DFT results

rhombohedral IrGe [R-3m] by r2SCAN → density of states within about 0.2 eV of the Fermi level 0.451 states/eV per atom, mean Fermi velocity 6.865 10⁵ m/s, Drude plasma energy (mean over directions) 6.704 eV, Drude plasma energy (in the basal plane) 7.604 eV, Drude plasma energy (along c) 4.379 eV, resistivity times mean free path, ρλ (mean over directions) 9.242 10⁻¹⁶ Ω m²
orthorhombic AlB<sub>2</sub>P<sub>2</sub>As [Imm2] by N12 → formation energy -0.16 eV/atom